DFT results

Crystal, System, Method, Nearest-neighbor Ni-Ge distance (charge state +1) [angstrom]
α-germanium, nickel interstitial defect, HSE06 hybrid DFT, 2.40